DFT results

tetragonal Pt5 Si2 Y2 in #123 / HSE06 / N(E) within ~0.4 eV of EF: 0.307 states/eV per atom
tetragonal Ir1 Mg2 Si2 in #127, neutral V_Mg, 40-atom supercell / OFR2 / N(E) within ~0.4 eV of EF: 0.246 states/eV per atom
T′-lanthanum copper oxide, Cl_O (4-fold site), 1 of 20 replaced / r²SCAN / N(E) within ~0.4 eV of EF: 0.100 states/eV per atom
TaWV2S8 in P-6m2, N substituting for S (site 4 of 4), 1 in 24 / LDA / N(E) within ~0.4 eV of EF: 0.557 states/eV per atom / degree of spin polarisation around EF: -3.70 % / net magnetic moment of the simulation cell (spin only): 3.006 μ_B / largest on-site spin moment: 0.542 μ_B
cubic Ca1 In1 La1 Sn1 in #216 / r2SCAN+SOC / N(E) within ~0.4 eV of EF: 0.606 states/eV per atom
tetragonal Co2 Y2 Zn1 in #127 / r²SCAN / N(E) within ~0.4 eV of EF: 0.860 states/eV per atom
PtNiGe in P4/nmm / v2-sregTM / N(E) within ~0.4 eV of EF: 0.223 states/eV per atom
SrMg6Zn4 in P-6m2, neutral Zn vacancy (8-fold site), 33-atom cell / HSE06 / N(E) within ~0.4 eV of EF: 0.346 states/eV per atom
hexagonal Ge7 Ni12 Pt2 in #174, Ga_Ge (site 1 of 3), 1 of 14 replaced / LDA / N(E) within ~0.4 eV of EF: 0.530 states/eV per atom
LaCu4P3 in P4/mmm, neutral P-on-Cu antisite, 32-atom cell / HSE06 / N(E) within ~0.4 eV of EF: 0.228 states/eV per atom
monoclinic Ge1 Si2 Sn3 in #8, neutral Sn_Ge, 36-atom supercell / r²SCAN / N(E) within ~0.4 eV of EF: 0.052 states/eV per atom
tetragonal Cr1 Fe3 Ta4 in #123, neutral C_i, 32-atom supercell / r²SCAN / N(E) within ~0.4 eV of EF: 0.671 states/eV per atom / degree of spin polarisation around EF: 16.31 % / net magnetic moment of the simulation cell (spin only): 14.6 μ_B / largest on-site spin moment: 1.847 μ_B
tetragonal Co3 Mo1 Pt3 Ti1 in #115 / r²SCAN / N(E) within ~0.4 eV of EF: 0.705 states/eV per atom / degree of spin polarisation around EF: -26.42 % / largest on-site spin moment: 1.812 μ_B
rhombohedral BaBiO3 in R-3, Au substituting for Bi (site 2 of 2), 1 in 6 / PBEsol / N(E) within ~0.4 eV of EF: 0.069 states/eV per atom
PdCu2Se4 in Imma, neutral Se vacancy (next to 2 Cu and 2 Pd), 28-atom cell / r2SCAN+D3(BJ)-ATM / N(E) within ~0.4 eV of EF: 0.576 states/eV per atom
Nb9Bi2S16 in Cm, close pair / r2SCAN+D3(BJ)-ATM+SOC / N(E) within ~0.4 eV of EF: 0.461 states/eV per atom
trigonal Bi2 P1 Y3 in #164, neutral P_Bi, 24-atom supercell / PBEsol / N(E) within ~0.4 eV of EF: 0.255 states/eV per atom
YZr5N6 in C2/m / HSE06 / N(E) within ~0.4 eV of EF: 0.249 states/eV per atom
trigonal Al1 Mg1 Y1 in #157, Ge_Al (next to 3 Mg and 6 Y), 1 of 9 replaced / revTPSS / N(E) within ~0.4 eV of EF: 0.445 states/eV per atom
monoclinic Ag2 Mg3 Sr2 in #12, Al_Mg (next to 4 Ag and 2 Mg), 1 of 12 replaced / MS0 / N(E) within ~0.4 eV of EF: 0.531 states/eV per atom
trigonal Al6 Co1 Si2 in #157, Ge_Si, 1 of 12 replaced / LDA / N(E) within ~0.4 eV of EF: 0.266 states/eV per atom
monoclinic Co3 Mg1 O6 in #12, Rh_Co (site 1 of 2), 1 of 9 replaced / PBEsol / N(E) within ~0.4 eV of EF: 0.695 states/eV per atom / degree of spin polarisation around EF: -34.96 % / net magnetic moment of the simulation cell (spin only): 2.948 μ_B / largest on-site spin moment: 0.267 μ_B
Be3Nb in R-3m, W substituting for Nb (16-fold site), 1 in 12 / LAK (remark: doubtful: the average over energy may be far from the value at the Fermi level itself, and can even change the other way) / N(E) within ~0.4 eV of EF: 0.252 states/eV per atom
Sc4Zn6SiGe in Fmm2 / r²SCAN / N(E) within ~0.4 eV of EF: 0.513 states/eV per atom